4H-SiC (P63mc, #186), C–O defect pair (C_Si–O_i)
functional: r²SCAN
remark: C_Si–O_i(+1) can rearrange into a lower defect; C_Si–O_i can rearrange into a lower defect
metastable (+/2+) defect level above the top of the valence band: -0.29 eV

AlAs, O–O defect pair (O_As–O_As)
functional: HSE
remark: the host may rearrange around O_As–O_As(-2)
metastable (2-/-) defect level above the top of the valence band: 1.66 eV
metastable (2-/-) defect level below the bottom of the conduction band: 0.43 eV